barium strontium bismuth oxide Ba2SrBiO6 [R-3] by r²SCAN → principal component of the electric field gradient at the oxygen site 5.96 ×10²¹ V/m², oxygen electric field gradient (EFG) asymmetry parameter 0.21, O quadrupolar coupling constant C_Q (absolute value) 3.69 MHz, highest-frequency O NQR line 1.10 MHz
Mn [Im-3m] by r²SCAN → absorption cross section per unit volume of a small sphere in water from 400 to 700 nm 18 μm²/μm³, absorption cross section per unit volume of a small sphere in water from 700 to 1350 nm 14 μm²/μm³